* a 4-layer stack of GaS in AbbA CaaC BccB CbbC stacking, sites lettered from the bottom, anions in capitals: optB86b-vdW (remark: not checked against measurements) interlayer distance between the facing atomic planes of layers 1 and 2 from the bottom 3.137 Å, interlayer distance between the facing atomic planes of layers 2 and 3 from the bottom 3.125 Å, interlayer distance between the facing atomic planes of layers 3 and 4 from the bottom 3.161 Å